Simulation summary

crystal	functional	remark	ΔE‡_fwd relative to the local minimum adjoining the TS on the reactant side [eV]	E_a,rev from the local minimum directly following the TS [eV]
the reaction CH2CO* → CH2C* + O* on Rh(111)	non-spin-polarized r2SCAN+rVV10//rev-vdW-DF2 in VASP	the same calculation in rev-vdW-DF2 missed its lab check; these minima needn't be the lowest	1.394	1.435